First-principles data

| formula | space group | method | high-frequency dielectric constant ε∞ used in the polaron model | ε_static (polaron model input) | mean longitudinal optical phonon energy ħω_LO [meV] |
|---|---|---|---|---|---|
| CuMgBeAlS4 | Pc, No. 7 | r2SCAN | 5.10 | 7.5 | 58 |
| Li3CuAl2O4F2 | R-3m, No. 166 | r2SCAN | 3.43 | 9.5 | 83 |